First-principles data

At the DFT (PBE) level, a thin film exposing the (11-20) face of PbSrCl$_4$ (parent-cubic {110} orientation, with a thickness of about 8 Å) shows an ionization potential (IP) of 6.3 eV.